Calculated properties

Calculations on a Sc atom occupying a Zn lattice site in wurtzite zinc oxide (space group No. 186) (in the q = +1 charge state) with PBEsol yield a separation between the scandium atom and each of its 3 nearest oxygen atoms of 1.99 Å, a Sc–O bond-stretching force constant (3 nearest O neighbours) of 10.3 eV/Å², a distance between Sc and its 4th closest O neighbour of 2.00 Å and a Sc–O stretching force constant for the 4th nearest O atom of 9.7 eV/Å².
Calculations on a Sc atom occupying a Zn lattice site in indium gallium zinc oxide (ZnInGaO$_{4}$) (space group No. 160) (ordered structure, +1 charge state) with HSE06 yield a separation between the scandium atom and each of its 3 nearest oxygen atoms of 2.00 Å, a Sc–O bond-stretching force constant (3 nearest O neighbours) of 9.3 eV/Å², a distance between Sc and its 4th closest O neighbour of 2.02 Å, a Sc–O stretching force constant for the 4th nearest O atom of 7.5 eV/Å², a distance between Sc and its 5th closest O neighbour of 2.32 Å and a Sc–O stretching force constant for the 5th nearest O atom of 0.2 eV/Å².